Formula & Space group & Case & Functional & Electronic density of states near the Fermi level (within about 0.4 eV) [states/eV per atom] \\
\hline
PdMoTi2 & P4/mmm & chromium-on-molybdenum substitution (CrMo), 1 of 8 replaced & r²SCAN+rVV10 & 0.700 \\